Relaxed structures from a DFT study of Hf(NMe2)4 adsorbed on diamond(111), with one H on each top C atom

They can include metastable forms and reference structures, such as a clean host or a free molecule. Learned potentials proposed many of the starting structures, and made any amorphous part.

A slab (C104H56HfN4), relaxed in r2SCAN+rVV10 with the first 48 atoms held:
165
Lattice="10.0616 0 0 -5.0308 8.7136 0 0 0 31" pbc="T T F"
H 1.258 0.726 5
H 3.773 0.726 5
H 6.288 0.726 5
H 8.804 0.726 5
H 0 2.905 5
H 2.515 2.905 5
H 5.031 2.905 5
H 7.546 2.905 5
H -1.258 5.083 5
H 1.258 5.083 5
H 3.773 5.083 5
H 6.288 5.083 5
H -2.515 7.261 5
H 0 7.261 5
H 2.515 7.261 5
H 5.031 7.261 5
C 1.258 0.726 6.101
C 3.773 0.726 6.101
C 6.288 0.726 6.101
C 8.804 0.726 6.101
C 0 2.905 6.101
C 2.515 2.905 6.101
C 5.031 2.905 6.101
C 7.546 2.905 6.101
C -1.258 5.083 6.101
C 1.258 5.083 6.101
C 3.773 5.083 6.101
C 6.288 5.083 6.101
C -2.515 7.261 6.101
C 0 7.261 6.101
C 2.515 7.261 6.101
C 5.031 7.261 6.101
C 0 0 6.615
C 2.515 0 6.615
C 5.031 0 6.615
C 7.546 0 6.615
C -1.258 2.178 6.615
C 1.258 2.178 6.615
C 3.773 2.178 6.615
C 6.288 2.178 6.615
C -2.515 4.357 6.615
C 0 4.357 6.615
C 2.515 4.357 6.615
C 5.031 4.357 6.615
C -3.773 6.535 6.615
C -1.258 6.535 6.615
C 1.258 6.535 6.615
C 3.773 6.535 6.615
C 0 0 8.155
C 2.515 0 8.156
C 5.031 0 8.155
C 7.546 0 8.155
C -1.258 2.178 8.155
C 1.258 2.178 8.155
C 3.773 2.178 8.155
C 6.288 2.178 8.155
C -2.515 4.357 8.156
C 0 4.357 8.155
C 2.515 4.357 8.155
C 5.031 4.357 8.155
C -3.773 6.535 8.155
C -1.258 6.535 8.155
C 1.258 6.535 8.156
C 3.773 6.535 8.155
C 0 1.452 8.668
C 2.516 1.452 8.668
C 5.031 1.452 8.667
C 7.546 1.452 8.668
C -1.258 3.63 8.668
C 1.258 3.63 8.667
C 3.773 3.631 8.667
C 6.288 3.631 8.668
C -2.515 5.809 8.668
C 0 5.809 8.667
C 2.516 5.809 8.669
C 5.031 5.809 8.668
C -3.773 7.987 8.668
C -1.258 7.987 8.668
C 1.258 7.987 8.668
C 3.773 7.987 8.668
C 0 1.452 10.216
C 2.515 1.452 10.216
C 5.03 1.452 10.214
C 7.546 1.452 10.216
C -1.258 3.63 10.215
C 1.258 3.63 10.214
C 3.773 3.63 10.214
C 6.288 3.631 10.216
C -2.516 5.809 10.216
C 0 5.809 10.214
C 2.516 5.809 10.217
C 5.031 5.81 10.214
C -3.774 7.987 10.216
C -1.258 7.987 10.216
C 1.258 7.987 10.215
C 3.774 7.987 10.214
C 1.258 0.725 10.702
C 3.773 0.726 10.702
C 6.288 0.726 10.702
C 8.804 0.725 10.702
C 0 2.904 10.702
C 2.515 2.905 10.702
C 5.03 2.904 10.701
C 7.546 2.904 10.703
C -1.258 5.083 10.702
C 1.257 5.082 10.701
C 3.775 5.082 10.702
C 6.288 5.084 10.703
C -2.516 7.262 10.703
C 0 7.261 10.702
C 2.516 7.263 10.703
C 5.03 7.261 10.704
H 1.26 0.723 11.806
H 3.774 0.727 11.807
H 6.284 0.725 11.806
H 8.806 0.718 11.805
H 0 2.907 11.807
H 2.515 2.905 11.807
H 5.026 2.901 11.805
H 7.548 2.905 11.808
H -1.255 5.081 11.807
H 1.25 5.079 11.803
H 3.785 5.079 11.806
H 6.281 5.09 11.806
H -2.517 7.264 11.807
H 0.001 7.26 11.808
H 2.518 7.272 11.807
H 5.029 7.26 11.81
H 6.019 3.784 13.637
H 2.628 5.831 13.614
H 7.621 1.031 13.681
H 0.012 1.297 13.694
H -2.571 5.778 13.696
H 1.848 4.357 14.198
H 0.971 5.903 14.222
C 1.955 5.437 14.392
H 4.563 3.76 14.647
C 5.605 4.089 14.61
C 7.696 0.524 14.655
C 0.003 0.823 14.687
C -2.987 5.968 14.698
H 1.85 8.511 14.717
H 0.975 0.336 14.822
N 5.704 5.519 14.813
N 3.949 8.589 14.825
H -2.905 7.045 14.884
H 7.524 1.293 15.425
H -0.067 1.634 15.431
H 6.164 3.53 15.379
H -2.33 5.458 15.422
Hf 4.237 6.714 15.604
N 2.479 5.715 15.712
H 1.488 4.134 16.701
H 0.625 5.679 16.721
C 1.627 5.224 16.766
N 4.864 7.056 17.502
H 5.963 5.272 17.646
H 8.955 0.211 17.687
H 2.062 5.455 17.739
C 5.722 6.154 18.245
C 4.555 8.247 18.267
H -3.393 6.638 18.529
H 0.437 0.08 18.55
H 5.241 5.811 19.173
H 4.023 8.003 19.198

A slab (C104H56HfN4), relaxed in r2SCAN+rVV10 with the first 48 atoms held:
165
Lattice="10.0616 0 0 -5.0308 8.7136 0 0 0 31" pbc="T T F"
H 1.258 0.726 5
H 3.773 0.726 5
H 6.288 0.726 5
H 8.804 0.726 5
H 0 2.905 5
H 2.515 2.905 5
H 5.031 2.905 5
H 7.546 2.905 5
H -1.258 5.083 5
H 1.258 5.083 5
H 3.773 5.083 5
H 6.288 5.083 5
H -2.515 7.261 5
H 0 7.261 5
H 2.515 7.261 5
H 5.031 7.261 5
C 1.258 0.726 6.101
C 3.773 0.726 6.101
C 6.288 0.726 6.101
C 8.804 0.726 6.101
C 0 2.905 6.101
C 2.515 2.905 6.101
C 5.031 2.905 6.101
C 7.546 2.905 6.101
C -1.258 5.083 6.101
C 1.258 5.083 6.101
C 3.773 5.083 6.101
C 6.288 5.083 6.101
C -2.515 7.261 6.101
C 0 7.261 6.101
C 2.515 7.261 6.101
C 5.031 7.261 6.101
C 0 0 6.615
C 2.515 0 6.615
C 5.031 0 6.615
C 7.546 0 6.615
C -1.258 2.178 6.615
C 1.258 2.178 6.615
C 3.773 2.178 6.615
C 6.288 2.178 6.615
C -2.515 4.357 6.615
C 0 4.357 6.615
C 2.515 4.357 6.615
C 5.031 4.357 6.615
C -3.773 6.535 6.615
C -1.258 6.535 6.615
C 1.258 6.535 6.615
C 3.773 6.535 6.615
C 0 0 8.155
C 2.515 0 8.155
C 5.031 0 8.155
C 7.546 0 8.155
C -1.258 2.178 8.155
C 1.258 2.178 8.155
C 3.773 2.178 8.155
C 6.288 2.178 8.155
C -2.515 4.357 8.155
C 0 4.357 8.155
C 2.515 4.357 8.156
C 5.031 4.357 8.155
C -3.773 6.535 8.155
C -1.258 6.535 8.155
C 1.258 6.535 8.155
C 3.773 6.535 8.155
C 0 1.452 8.667
C 2.515 1.452 8.668
C 5.031 1.452 8.667
C 7.546 1.452 8.668
C -1.258 3.63 8.667
C 1.258 3.631 8.668
C 3.773 3.631 8.668
C 6.288 3.631 8.668
C -2.515 5.809 8.668
C 0 5.809 8.668
C 2.515 5.809 8.668
C 5.031 5.809 8.667
C -3.773 7.987 8.668
C -1.258 7.987 8.668
C 1.258 7.987 8.667
C 3.773 7.987 8.668
C 0 1.453 10.214
C 2.515 1.452 10.216
C 5.031 1.452 10.214
C 7.546 1.452 10.217
C -1.257 3.63 10.214
C 1.257 3.63 10.215
C 3.773 3.631 10.216
C 6.288 3.631 10.215
C -2.515 5.809 10.216
C 0 5.809 10.216
C 2.515 5.809 10.216
C 5.03 5.809 10.214
C -3.773 7.988 10.216
C -1.258 7.987 10.215
C 1.257 7.987 10.214
C 3.773 7.987 10.215
C 1.257 0.727 10.702
C 3.773 0.726 10.702
C 6.288 0.726 10.701
C 8.805 0.726 10.702
C 0 2.904 10.704
C 2.515 2.905 10.702
C 5.031 2.904 10.702
C 7.547 2.906 10.702
C -1.257 5.082 10.702
C 1.258 5.082 10.702
C 3.773 5.083 10.702
C 6.288 5.083 10.702
C -2.515 7.261 10.703
C 0 7.261 10.702
C 2.515 7.261 10.702
C 5.03 7.261 10.701
H 1.251 0.734 11.805
H 3.776 0.724 11.807
H 6.281 0.722 11.804
H 8.815 0.723 11.807
H -0.002 2.904 11.809
H 2.514 2.908 11.806
H 5.032 2.904 11.808
H 7.549 2.916 11.806
H -1.255 5.074 11.805
H 1.259 5.08 11.806
H 3.774 5.083 11.807
H 6.284 5.081 11.806
H -2.513 7.262 11.808
H 0 7.264 11.807
H 2.515 7.262 11.808
H 5.027 7.258 11.805
H 7.646 1.538 13.614
H -4.047 8.192 13.642
H 2.459 1.467 13.687
H -2.434 5.455 13.666
H 0.026 5.717 13.702
H 6.877 0.06 14.199
H 5.993 1.602 14.235
C 6.981 1.14 14.396
C -2.369 4.942 14.638
C -4.457 8.507 14.614
C 2.039 1.677 14.683
H 6.879 4.214 14.686
C -0.002 5.249 14.698
H 4.563 8.176 14.659
N 0.669 1.226 14.801
H 2.117 2.757 14.846
N -1.085 4.297 14.821
H 0.969 4.767 14.858
H 2.695 1.184 15.42
H -2.553 5.707 15.41
H -0.091 6.063 15.436
H -3.894 7.957 15.386
Hf -0.794 2.421 15.596
N 7.515 1.414 15.713
H 5.67 1.335 16.738
H 1.532 8.522 16.701
C 6.681 0.9 16.771
N -0.154 2.763 17.489
H 0.953 0.985 17.632
H 7.12 1.133 17.742
H -1.102 4.628 17.673
C 0.717 1.871 18.227
C -0.463 3.956 18.251
H 1.665 2.36 18.495
H 0.449 4.509 18.524
H 0.251 1.534 19.164
H -0.986 3.714 19.188

A slab (C104H56HfN4), relaxed in r2SCAN+rVV10 with the first 48 atoms held:
165
Lattice="10.0616 0 0 -5.0308 8.7136 0 0 0 31" pbc="T T F"
H 1.258 0.726 5
H 3.773 0.726 5
H 6.288 0.726 5
H 8.804 0.726 5
H 0 2.905 5
H 2.515 2.905 5
H 5.031 2.905 5
H 7.546 2.905 5
H -1.258 5.083 5
H 1.258 5.083 5
H 3.773 5.083 5
H 6.288 5.083 5
H -2.515 7.261 5
H 0 7.261 5
H 2.515 7.261 5
H 5.031 7.261 5
C 1.258 0.726 6.101
C 3.773 0.726 6.101
C 6.288 0.726 6.101
C 8.804 0.726 6.101
C 0 2.905 6.101
C 2.515 2.905 6.101
C 5.031 2.905 6.101
C 7.546 2.905 6.101
C -1.258 5.083 6.101
C 1.258 5.083 6.101
C 3.773 5.083 6.101
C 6.288 5.083 6.101
C -2.515 7.261 6.101
C 0 7.261 6.101
C 2.515 7.261 6.101
C 5.031 7.261 6.101
C 0 0 6.615
C 2.515 0 6.615
C 5.031 0 6.615
C 7.546 0 6.615
C -1.258 2.178 6.615
C 1.258 2.178 6.615
C 3.773 2.178 6.615
C 6.288 2.178 6.615
C -2.515 4.357 6.615
C 0 4.357 6.615
C 2.515 4.357 6.615
C 5.031 4.357 6.615
C -3.773 6.535 6.615
C -1.258 6.535 6.615
C 1.258 6.535 6.615
C 3.773 6.535 6.615
C 0 0 8.155
C 2.515 0 8.155
C 5.031 0 8.155
C 7.546 0 8.155
C -1.258 2.178 8.155
C 1.258 2.178 8.155
C 3.773 2.178 8.155
C 6.288 2.178 8.156
C -2.515 4.357 8.155
C 0 4.357 8.155
C 2.515 4.357 8.155
C 5.031 4.357 8.155
C -3.773 6.535 8.156
C -1.258 6.535 8.155
C 1.258 6.535 8.156
C 3.773 6.535 8.155
C 0 1.452 8.668
C 2.515 1.452 8.668
C 5.031 1.452 8.668
C 7.546 1.452 8.668
C -1.258 3.631 8.667
C 1.258 3.631 8.668
C 3.773 3.631 8.668
C 6.288 3.631 8.668
C -2.516 5.809 8.668
C 0 5.809 8.668
C 2.515 5.809 8.668
C 5.031 5.809 8.668
C -3.773 7.987 8.669
C -1.258 7.988 8.667
C 1.258 7.987 8.668
C 3.773 7.987 8.667
C 0 1.452 10.215
C 2.516 1.452 10.214
C 5.03 1.452 10.215
C 7.546 1.452 10.216
C -1.258 3.631 10.214
C 1.258 3.63 10.216
C 3.773 3.63 10.215
C 6.288 3.631 10.216
C -2.515 5.809 10.215
C 0 5.809 10.216
C 2.515 5.809 10.215
C 5.031 5.809 10.215
C -3.773 7.987 10.217
C -1.258 7.988 10.214
C 1.257 7.988 10.216
C 3.773 7.987 10.214
C 1.258 0.727 10.703
C 3.773 0.726 10.704
C 6.288 0.727 10.702
C 8.804 0.726 10.702
C -0.001 2.904 10.701
C 2.516 2.903 10.702
C 5.031 2.904 10.702
C 7.546 2.905 10.702
C -1.258 5.082 10.702
C 1.258 5.083 10.703
C 3.773 5.083 10.702
C 6.288 5.083 10.702
C -2.514 7.261 10.702
C -0.001 7.262 10.703
C 2.516 7.261 10.702
C 5.03 7.261 10.701
H 1.26 0.736 11.807
H 3.772 0.725 11.809
H 6.287 0.73 11.806
H 8.804 0.725 11.808
H -0.005 2.903 11.805
H 2.519 2.896 11.805
H 5.032 2.902 11.807
H 7.547 2.905 11.807
H -1.261 5.08 11.806
H 1.26 5.083 11.808
H 3.773 5.085 11.807
H 6.288 5.084 11.808
H -2.504 7.258 11.806
H -0.007 7.268 11.806
H 2.519 7.259 11.807
H 5.024 7.258 11.804
H 1.278 3.167 13.644
H -3.641 7.985 13.624
H 3.73 3.52 13.74
H -0.181 6.013 13.672
H 1.22 8.047 13.658
H 5.704 6.479 14.207
H 4.769 7.991 14.253
C -4.288 7.561 14.408
H 0.555 1.884 14.629
C 1.336 2.649 14.613
C 3.685 3.059 14.739
H -1.593 5.947 14.743
C -0.57 6.325 14.654
C 0.81 8.272 14.654
H 5.871 0.647 14.778
N 2.641 2.06 14.83
N -0.535 7.764 14.815
H 4.669 2.623 14.94
H 1.093 3.396 15.386
H 0.046 5.816 15.414
H 1.502 7.836 15.394
H 3.532 3.874 15.465
Hf 2.993 0.196 15.608
N -3.759 7.85 15.723
H 5.391 6.226 16.72
H 4.461 7.732 16.75
C 5.482 7.322 16.785
N 3.617 0.561 17.504
H -0.193 7.572 17.645
H 2.554 2.363 17.688
H -4.146 7.57 17.754
C -0.49 8.437 18.242
C 3.231 1.731 18.267
H 5.454 0.274 18.517
H 4.106 2.339 18.544
H 2.721 1.454 19.201
H -0.937 8.067 19.176

A slab (C104H56HfN4), relaxed in r2SCAN+rVV10 with the first 48 atoms held:
165
Lattice="10.0616 0 0 -5.0308 8.7136 0 0 0 31" pbc="T T F"
H 1.258 0.726 5
H 3.773 0.726 5
H 6.288 0.726 5
H 8.804 0.726 5
H 0 2.905 5
H 2.515 2.905 5
H 5.031 2.905 5
H 7.546 2.905 5
H -1.258 5.083 5
H 1.258 5.083 5
H 3.773 5.083 5
H 6.288 5.083 5
H -2.515 7.261 5
H 0 7.261 5
H 2.515 7.261 5
H 5.031 7.261 5
C 1.258 0.726 6.101
C 3.773 0.726 6.101
C 6.288 0.726 6.101
C 8.804 0.726 6.101
C 0 2.905 6.101
C 2.515 2.905 6.101
C 5.031 2.905 6.101
C 7.546 2.905 6.101
C -1.258 5.083 6.101
C 1.258 5.083 6.101
C 3.773 5.083 6.101
C 6.288 5.083 6.101
C -2.515 7.261 6.101
C 0 7.261 6.101
C 2.515 7.261 6.101
C 5.031 7.261 6.101
C 0 0 6.615
C 2.515 0 6.615
C 5.031 0 6.615
C 7.546 0 6.615
C -1.258 2.178 6.615
C 1.258 2.178 6.615
C 3.773 2.178 6.615
C 6.288 2.178 6.615
C -2.515 4.357 6.615
C 0 4.357 6.615
C 2.515 4.357 6.615
C 5.031 4.357 6.615
C -3.773 6.535 6.615
C -1.258 6.535 6.615
C 1.258 6.535 6.615
C 3.773 6.535 6.615
C 0 0 8.155
C 2.515 0 8.155
C 5.031 0 8.155
C 7.546 0 8.155
C -1.258 2.178 8.155
C 1.258 2.178 8.155
C 3.773 2.178 8.155
C 6.288 2.178 8.155
C -2.515 4.357 8.155
C 0 4.357 8.155
C 2.515 4.357 8.156
C 5.031 4.357 8.156
C -3.773 6.535 8.155
C -1.258 6.535 8.155
C 1.258 6.535 8.155
C 3.773 6.535 8.156
C 0 1.452 8.668
C 2.515 1.452 8.668
C 5.031 1.452 8.667
C 7.546 1.452 8.668
C -1.258 3.631 8.668
C 1.258 3.631 8.668
C 3.773 3.631 8.668
C 6.288 3.631 8.668
C -2.516 5.809 8.668
C 0 5.809 8.667
C 2.515 5.809 8.668
C 5.031 5.809 8.668
C -3.773 7.987 8.667
C -1.258 7.987 8.668
C 1.258 7.987 8.667
C 3.773 7.987 8.668
C 0 1.452 10.215
C 2.515 1.452 10.215
C 5.031 1.452 10.214
C 7.546 1.452 10.216
C -1.258 3.631 10.216
C 1.257 3.631 10.217
C 3.773 3.631 10.216
C 6.288 3.63 10.216
C -2.515 5.809 10.214
C 0 5.809 10.213
C 2.515 5.809 10.216
C 5.031 5.809 10.216
C -3.773 7.987 10.215
C -1.258 7.987 10.216
C 1.257 7.987 10.213
C 3.773 7.987 10.216
C 1.258 0.726 10.702
C 3.773 0.727 10.701
C 6.287 0.725 10.701
C 8.804 0.726 10.702
C -0.001 2.904 10.702
C 2.515 2.904 10.703
C 5.031 2.904 10.703
C 7.546 2.904 10.702
C -1.257 5.084 10.701
C 1.257 5.083 10.704
C 3.773 5.083 10.704
C 6.289 5.083 10.703
C -2.516 7.261 10.701
C 0.001 7.261 10.7
C 2.514 7.261 10.703
C 5.031 7.261 10.701
H 1.258 0.726 11.808
H 3.774 0.733 11.804
H 6.284 0.721 11.805
H 8.807 0.727 11.806
H -0.002 2.902 11.806
H 2.516 2.903 11.808
H 5.031 2.902 11.808
H 7.544 2.902 11.807
H -1.252 5.092 11.804
H 1.253 5.088 11.809
H 3.772 5.084 11.809
H 6.291 5.083 11.808
H -2.519 7.257 11.805
H 0.011 7.254 11.805
H 2.504 7.262 11.807
H 5.036 7.261 11.806
H -1.053 7.942 13.649
H 7.517 0.853 13.741
H -1.448 3.945 13.653
H 3.744 7.445 13.685
H 1.008 3.486 13.786
H 3.382 0.768 14.283
H -2.711 8.056 14.25
C -1.677 8.39 14.438
C -1.381 4.469 14.619
H -2.116 5.278 14.61
C 7.142 0.559 14.735
C 3.332 7.224 14.681
C 0.94 3.929 14.793
H 3.276 6.134 14.773
H 6.158 1.017 14.869
N -0.05 4.984 14.86
N 2.035 7.834 14.878
H 1.936 4.305 15.05
H -1.684 3.743 15.392
H 4.067 7.582 15.421
H 7.826 1.006 15.475
H 0.71 3.11 15.493
Hf 0.433 6.813 15.649
N -1.201 8.006 15.749
H 3.05 0.961 16.783
H -3.042 8.258 16.754
C -1.989 8.574 16.816
N 0.984 6.394 17.555
H -0.297 4.736 17.71
H 2.395 7.938 17.729
H -1.596 8.26 17.783
C 0.441 5.28 18.306
C 1.983 7.114 18.317
H 1.227 4.568 18.601
H 2.817 6.459 18.612
H -0.054 5.617 19.229
H 1.561 7.536 19.241

The free adsorbate (C8H24HfN4), relaxed in r2SCAN+rVV10:
37
C8H24HfN4
Hf -0.006 -0.008 0.01
C 2.359 -0.662 -1.957
N 1.354 -1.116 -1.022
C 1.329 -2.561 -0.915
H 3.368 -0.978 -1.653
H 2.186 -1.061 -2.968
H 2.355 0.428 -2.025
H 1.131 -3.041 -1.885
H 0.547 -2.885 -0.221
H 2.286 -2.959 -0.544
C -0.097 1.119 2.755
N 0.625 0.168 1.932
C 1.723 -0.446 2.642
H 0.555 1.929 3.116
H -0.91 1.586 2.187
H -0.546 0.64 3.638
H 2.248 -1.15 1.994
H 1.376 -0.994 3.531
H 2.452 0.302 2.99
C 0.894 2.824 -0.557
N -0.135 1.843 -0.832
C -1.183 2.382 -1.668
H 1.665 2.405 0.099
H 0.488 3.717 -0.059
H 1.392 3.163 -1.478
H -1.954 1.63 -1.852
H -1.671 3.252 -1.202
H -0.796 2.714 -2.643
C -2.297 -1.372 -1.327
N -1.817 -0.933 -0.033
C -2.723 -1.289 1.035
H -1.579 -1.117 -2.116
H -2.444 -2.462 -1.363
H -3.256 -0.903 -1.592
H -2.329 -0.956 1.997
H -3.714 -0.833 0.897
H -2.875 -2.378 1.094
